Computed values

compound, symmetry, case, method, remark, result
TiSn2S3Se3, P3m1, -2.4% uniaxial strain along [1-100], PBE+D3(BJ), "doubtful: the cells may differ in a second way, such as a distortion that only some of them made, so their differences needn't come from the stated change", mean distance to the nearest neighbour 2.551 Å; shortest distance from Ti to its first shell of neighbours 2.432 Å; longest distance from Ti to its first shell of neighbours 2.638 Å
ordered NaTa0.5Nb0.5O3, R-3, "-3% [0001] uniaxial strain, lateral dimensions fixed", DFT (PBE), -, mean distance to the nearest neighbour 2.066 Å; shortest distance from Ta to its first shell of neighbours 1.985 Å; longest distance from Ta to its first shell of neighbours 1.985 Å